Simulation summary

According to DFT-r2SCAN, a native Na interstitial (Naᵢ) in Na₈Ba₄Mg₃Zn(PO₄)₈ (P-1) has a lattice volume expansion due to a single sodium interstitial of 62.0 Å^3.